Calculated properties

Within r2SCAN meta-GGA, a (0001)-oriented hexagonal GdNb3O6 surface [P6322] (remark: may be polar) is found to have a surface energy of 2.0 J/m2. Within r2SCAN+rVV10, a (110)-oriented orthorhombic PdO2 surface [Pbcn] is found to have a surface energy of 1.5 J/m2. a (311)-oriented cubic VTcTe surface [F-43m] was studied in r2SCAN+rVV10 (remark: may be polar), where its surface energy equals 1.6 J/m2. The (10-12) surface of CaSe [P63/mmc] was studied in r2SCAN meta-GGA, where its surface energy equals 0.7 J/m2.